DFT (PBEsol) predicts that ordered Al0.75In0.25Sb (P-43m, No. 215) has a birefringence Δn (ne − no) of 0.000. DFT (PBEsol) predicts that Sr2ZnTeO6 (Fm-3m, No. 225) has a birefringence Δn (ne − no) of 0.000.